monoclinic Ga2InP3 (Pm), Se_P (site 6 of 6), 1 in 12 by HLE17 => calculated widest band gap in the vicinity of the Fermi level 1.248 eV, calculated energy gap between occupied and unoccupied states 0.000 eV
trigonal Lu3YLa2O9 (P3m1), S_O (site 7 of 9), 2.78% S by DFT-HSE06 => cell length a 3.769 angstrom, lattice constant c 17.64 angstrom, mean dopant-site bond length (CN = 4) 2.529 angstrom, relative change in volume per atom 2.672 %
tetragonal Ga2ZnY (P4/mmm), Lu_Y, 1 in 8 by DFT-PBEsol => average DOS within approximately ±0.4 eV of the Fermi level 0.336 states/eV per atom
orthorhombic BaSeS (Cmcm), isolated sheet, 2 layers by optB86b-vdW => calculated smallest valence-to-conduction band gap at the same k-point 1.363 eV
tetragonal CuPt2 (I4/mmm) by DFT-r2SCAN => average DOS within approximately ±0.2 eV of the Fermi level 1.167 states/eV per atom, ⟨v_F⟩ 3.706 10⁵ m/s
TlSe-type InGaTe2 (I4/mcm) by DFT-r2SCAN => cell length a 8.545 angstrom, lattice constant c 6.784 angstrom
WC-type molybdenum mononitride, Zn_Mo, 5.56% Zn by DFT-HSE06 (remark: doubtful: the cell isn't fully relaxed) => average DOS within approximately ±0.4 eV of the Fermi level 0.403 states/eV per atom
triclinic SnCd2SeS3 (P1) by PET-OMAD-S (machine-learned potential) => mean atomic volume 25.5 Å³/atom
pyrite-type lead dioxide, Rh_Pb, 1 in 8 by DFT-r2SCAN (remark: doubtful: the moment doesn't fit the electron count, so bands are partly filled on this k-mesh) => total spin moment per cell 1.299 μB, largest local magnetic moment (spin contribution) 0.708 μB
Au2Cu (I4/mmm), (001) surface, 17.2 Å film by DFT (LDA) (remark: doubtful) => average DOS within approximately ±0.2 eV of the Fermi level 0.272 states/eV per atom
Ti3Pt3Ge2Si (Imm2), (100) surface, 8.3 Å film by DFT-PBEsol => ionisation energy 4.30 eV
tetragonal InAu2Mg7 (I4/mmm), Mg_Au⁰, 50-atom cell, from the pure elements by r2SCAN+D3(BJ) (remark: doubtful: it includes the strain energy of another functional's geometry) => ΔE_f 2.48 eV
orthorhombic aluminum selenide (Imm2) by BLYP => calculated smallest valence-to-conduction band gap at the same k-point 1.736 eV; vs measured: Al2Se3 (defect wurtzite, P63mc): band gap = 3.1 eV (300 K)
monoclinic W2AgYO8 (C2/m), Vac_O⁰ (site 4 of 5), 24-atom cell by RS-DDH (remark: doubtful) => calculated widest band gap in the vicinity of the Fermi level 2.241 eV
tetragonal InPt6Sc (P4/mmm) by DFT-r2SCAN => cell length a 4.005 angstrom, lattice constant c 7.990 angstrom, volumetric mass density 17.23 g cm⁻³, average nearest-neighbor distance 2.812 angstrom, average distance from Pt to its 12 nearest neighbors 2.830 angstrom
NbMo3S2Se6 (Cm), neutral S-on-Se antisite (site 2 of 6), 24-atom cell, from the pure elements by r2SCAN+rVV10 (remark: doubtful: it includes the strain energy of another functional's geometry) => ΔE_f -0.48 eV